First-principles data

A Si_i center in zinc blende SiGe (chemically ordered alloy, most stable configuration at every charge state) was studied in DD-r²SCAN (remark: not checked against measurements), where its relaxation volume (charge +2, Fermi level at the valence band top) equals 16.1 Å³, its relaxation volume (charge +2, Fermi level at the conduction band bottom) equals 10.9 Å³, its slope of the formation energy with tensile biaxial strain in the (001) plane (charge +2, Fermi level at the valence band top) equals -113 meV/% and its slope of the formation energy with tensile strain under uniaxial stress along [110] (charge +2, Fermi level at the valence band top) equals -55 meV/%. An O_Si center in diamond cubic silicon (Fd-3m) (defect charge -1, point group C2v) was studied in RPBE at r²SCAN's lattice, where its mean distance from O to 2 Si neighbours (for the defect's O, 64-site cell, one k-point) equals 1.699 Å. Within rev-vdW-DF2, MoO(NH3)Cl3 adsorbed on Mo/N-terminated β-Mo2N(001) (remark: this method missed its lab check) is found to have a formation energy (against Mo(s), HCl(g), NH3(g), H2O(g) and H2(g)) of -7.26 eV. Fe on Al's site in α-Al2O3 (R-3c) (charge -1, spin 2, about C1 symmetry, nucleus: O with 3 Al at 1.82 to 1.94 Å and 1 Fe at 1.95 Å, 1.95 Å from the atom with the most spin) was studied in HSE06 hybrid DFT, where its isotropic ¹⁷O hyperfine coupling a equals -9.32 MHz, its axial ¹⁷O hyperfine coupling b (A∥ = a + 2b) equals -1.71 MHz, its quadrupole coupling eQVzz/h of ¹⁷O equals 2.08 MHz, its field-gradient asymmetry η equals 0.74, its net spin on the atom (in its Voronoi cell) equals 0.075 electrons and its net s spin on the atom (in its PAW sphere) equals 0.004 electrons. a single gas-phase pair of neutral Co and Mo atoms (most stable electronic state found, E = 0 for the dissociated atoms) was studied in scalar-relativistic PBE0 (remark: not checked against measurements), where its interaction energy (0.25 Å apart) equals 11462.3 eV, its interaction energy (0.3 Å apart) equals 7389.7 eV, its interaction energy (0.35 Å apart) equals 4943.2 eV, its interaction energy (0.4 Å apart) equals 3443.3 eV, its interaction energy (0.45 Å apart) equals 2453.7 eV and its interaction energy (0.5 Å apart) equals 1792.4 eV. Within transition-state theory with Eckart tunneling on ωB97M-V//ωB97X-D3(BJ), the protolysis reaction TaCl5(g) + (CH3)2NNH2(g) → Ta(CH3N(CH3)NH)Cl4(g) + HCl(g) (remark: this method missed its lab check on rates) is found to have a log10 of the reaction probability per collision (100 °C, high-pressure limit) of -5.4, a log10 of the reaction probability per collision (200 °C, high-pressure limit) of -5.5, a log10 of the reaction probability per collision (300 °C, high-pressure limit) of -5.5 and a log10 of the reaction probability per collision (400 °C, high-pressure limit) of -5.5. Within DFT (PBEsol), Al replacing Ta in the TaN(001)/m-HfO2(001)/TaN(001) MIM stack (electrode surface layer at interface 1, local coordination 4×N + 1×O, areal concentration 7.5×10¹³ cm⁻²) (remark: one site in one model; includes a wider rearrangement of the stack; not checked against measurements) is found to have a formation energy at the electrode's Fermi level (against fcc Al and bcc Ta) of 0.18 eV. An In atom (bonded to 5 O at 2.09 to 2.21 Å) in amorphous In-Ga-Zn oxide (In:Ga:Zn = 3:2:1) (defect-free, quenched sample 2) was studied in HSE06 on r²SCAN geometries (remark: such values missed their lab check, which had only other elements; a learned potential made the glass; the sign means little, as η is near 1), where its quadrupole coupling C_Q of ¹¹⁵In equals -256 MHz. Within binary-encounter-Bethe (BEB) theory on Hartree-Fock orbitals with an ωB97M-V threshold, gaseous iPr-amd (name: the neutral radical of the N,N'-diisopropylacetamidinato ligand) is found to have a peak total electron-impact ionization cross section of 23.5 Å². the conversion of aqueous [Sn(H2O)5]²⁺ to [Sn(NO3)(H2O)3]⁺ with uptake of one NO3⁻ and loss of 2 H2O (ligand, in any protonation state: nitrate) was studied in PBE0-D3(BJ)/SMD//B3LYP-D4 with no outer waters (remark: the same calculation in ωB97M-V/SMD missed its lab check; the method's mean absolute error on like measurements is 8.8 log units), where its log10 of the binding constant at 25 °C equals 3.4. Within rev-vdW-DF2, supported Ni_2 cluster on bare β-phase Si3N4(0001) (lowest-energy structure found, unreacted with the surface) (remark: the same calculation in r2SCAN+rVV10 missed its lab check; the program warned about an electronic state; the surface is metastable, as it has a lower form) is found to have a binding energy per atom against free atoms (positive if bound) of 4.57 eV. Within HSE06 on r²SCAN geometries, InAs (space group F-43m) doped with Ge to 1.1×10²¹ cm⁻³ (6.25% substitution of As) (periodic doping, neutral charge state, lattice vectors held at pristine r2SCAN+rVV10 values, SOC off) (remark: not checked against measurements) is found to have a Fermi level below the valence band edge (undoped host with as many holes in jellium) of 0.299 eV.